First-principles data

Calculations on Ir2Hg5 in No. 12 (with the lattice vectors of Ir2Ag5) with HISS yield a theoretical bandgap energy of 0.0 eV.